crystal & symmetry & case & method & remark & result & measured \\
\hline
manganese diboride & No. 191 & [0001] axis strained uniaxially by -1.2% & DFT (LDA) & - & density of states within about 0.4 eV of the Fermi level 0.332 states/eV per atom; largest spin moment on one atom 1.891 μB; magnetocrystalline anisotropy (positive for an easy axis) -0.034 meV/atom; magnetocrystalline anisotropy per volume (positive for an easy axis) -0.768 MJ/m³; orbital moment of the most magnetic element 0.007 μB; energy relative to the unstrained cell 0.910 meV/atom & unstrained MnB2 (P6/mmm): ordered moment 2.6 μB (for Mn, 77 K) \\
AuAg$_2$Sn$_3$ & No. 194 & at the lattice parameters of AuCu$_2$Sn$_3$ & hybrid DFT (HSE06) & - & density of states within about 0.4 eV of the Fermi level 0.253 states/eV per atom & - \\
Mo$_3$GaC$_2$ & No. 194 & - & DFT (r2SCAN) & - & density of states within about 0.4 eV of the Fermi level 0.665 states/eV per atom & - \\
manganese diphosphide & No. 191 & - & hybrid DFT (HSE06) & not the ground state & density of states within about 0.4 eV of the Fermi level 0.476 states/eV per atom; largest spin moment on one atom 4.062 μB & - \\
Au$_{12}$In$_3$Sn & No. 123 & - & r²SCAN+rVV10 & - & density of states within about 0.4 eV of the Fermi level 0.318 states/eV per atom & - \\
MnCoPd$_2$Ni$_8$ & No. 2 & +0.8% biaxial strain parallel to (001) & hybrid DFT (HSE06) & - & density of states within about 0.4 eV of the Fermi level 0.250 states/eV per atom; spin polarisation near the Fermi level -17.87 %; largest spin moment on one atom 4.029 μB & - \\
Hg$_3$Mn$_3$Se$_2$Te$_4$ & No. 156 & - & vdW-DF & - & density of states within about 0.4 eV of the Fermi level 0.312 states/eV per atom; spin polarisation near the Fermi level -71.52 %; largest spin moment on one atom 4.715 μB & - \\
UAu2Sn & R-3m & +1.5% uniaxial strain along [1-100] & DFT (PBEsol) & - & density of states within about 0.4 eV of the Fermi level 1.725 states/eV per atom; largest spin moment on one atom 2.033 μB; energy relative to the unstrained cell 0.839 meV/atom; uniaxial stress, positive in tension 0.752 GPa & - \\